Calculated properties

DFT-PBEsol predicts that SrGa2Se2Te2 (Cccm) (remark: without LO-TO splitting) has a top optical phonon of 260 cm-1.
PET-OMat-S (machine-learned potential) predicts that YAgSn (F-43m) has a volume of 25.6 Å³/atom.
DFT (r2SCAN) predicts that AlB2-type VB2 (P6/mmm) (+1.5% shear strain between [0001] and [1-100]) (remark: without LO-TO splitting) has a top optical phonon of 936 cm-1.
vdW-DF3-opt1 gives CsLiCu2Br4 (I222) (uniaxial strain ∥ [100]: -0.5%) an energy relative to the unstrained cell of 0.060 meV/atom and a uniaxial stress, positive in tension of -0.076 GPa.
hybrid DFT (HSE06) predicts that Ni3Pd3In2Sn4 (Imm2) has a density of states within about 0.4 eV of the Fermi level of 0.252 states/eV per atom and an energy of mixing from Ni3InSn2 and Pd3InSn2 in the P6/mmm structure of 25.78 meV/atom.
DFT-PBEsol predicts that CdZn2WAs4 (I-42m) (fixed MgZn2WAs4 cell) (remark: without LO-TO splitting) has a top optical phonon of 274 cm-1.
hybrid DFT (HSE06) gives Al4N3Sb (Pmm2) a volume of 13.4 Å³/atom.
DFT-PBEsol predicts that NbAuIn2 (P4/mmm) (remark: without LO-TO splitting) has a top optical phonon of 200 cm-1.
LAK gives K2AgRhH6 (P-3m1) (remark: doubtful) a hole mass (harmonic mean over directions) of 1.226 m_e.
DFT-PBEsol gives Al4NP2As (Pmm2) (uniaxial strain ∥ [001]: +1%) (remark: doubtful) a static permittivity of 13.0.
MACE-MPA-0 (machine-learned potential) predicts that Ca2La4Co3Ni (Cm) (remark: doubtful: it relaxed to a cell whose proportions differ from the given one's by over 8%) has a bulk modulus of 31 GPa.
hybrid DFT (HSE06) gives NaLuTe2 (R-3m) (fixed NaLaTe2 cell) a theoretical smallest direct gap of 2.869 eV.
hybrid DFT (HSE06) predicts that Ca3CdO4 (Pmmm) (remark: doubtful) has a hole mass (harmonic mean over directions) of 1.028 m_e.
hybrid DFT (HSE06) gives ZrTaRu2 (Fm-3m) a theoretical band gap of 0.00 eV.
hybrid DFT (HSE06) gives LiNaGeF6 (P312) a theoretical band gap of 8.81 eV.
DFT (r2SCAN) gives Lu2AuZn (Pm) an energy of formation of -0.65 eV/atom.